DFT results

[DFT-PBEsol] Sn at the coincidence-site interface formed by Ru(0001) and 3C-SiC(111) with Si termination, 1 solute per 0.76 nm², 4:3 surface unit cell match, twist angle 30°, SiC strain 1.4% and 1.4% (remark: not checked against measurements; an idealized interface, with no sites tried inside the SiC): solute segregation energy to the lowest-energy site from a substitutional site in bulk Ru (negative if bound) = -0.77 eV
[DFT (r2SCAN)] Hf at the (112̄2)[11̄00] symmetric tilt grain boundary of hcp Ru, solute swapped for a Ru atom 2.3 Å from the plane of the boundary, one per 0.95 nm² of boundary area (remark: this method missed its lab check): ΔE_seg (bulk Ru substitutional reference, negative = exothermic segregation) = -0.16 eV
[r2SCAN+rVV10] P at the Ru(0001)/bilayer graphene coincidence interface, 1 solute per 0.82 nm², 13:16 surface-cell coincidence, twist 13.9°, graphene strain -1% and -1% (remark: not checked against measurements; an idealized interface, with no sites tried inside the graphene): solute segregation energy to the lowest-energy site from a substitutional site in bulk Ru (negative if bound) = -1.89 eV
[RPBE] interfacial Re in the Ru(0001)/Ti-TiN(111) coincidence interface (Ti-terminated TiN), 1 solute per 1.01 nm², 16:13 surface unit cell match, twist angle 13.9°, TiN strain 0.3% and 0.3% (remark: not checked against measurements; an idealized interface, with no sites tried inside the TiN): solute segregation energy to the lowest-energy site from a substitutional site in bulk Ru (negative if bound) = -0.05 eV
[DFT (r2SCAN)] S at the coincidence-site interface formed by Ru(0001) and WC-structure TaN(0001) with Ta termination, preferred interstitial site, one solute in every 1.01 nm², 16:13 surface cells coincident, 13.9° twist, TaN lattice strained by 2.2% and 2.2% (remark: not checked against measurements; an idealized interface, with no sites tried inside the TaN): ΔE_seg (bulk Ru substitutional reference, negative = exothermic segregation) = -1.11 eV
[DFT (r2SCAN)] interfacial Al at coincident Ru(0001)/low-quartz SiO₂(0001) (O-terminated), substituting for Ru on the interface plane, one solute atom per 0.82 nm², matched at 13:4 surface cells, rotated by 13.9°, SiO2 strained by -0.9% and -0.9% (remark: not checked against measurements; an idealized interface, with no sites tried inside the SiO2; may depend strongly on the coverage): ΔE_seg (bulk Ru substitutional reference, negative = exothermic segregation) = -1.66 eV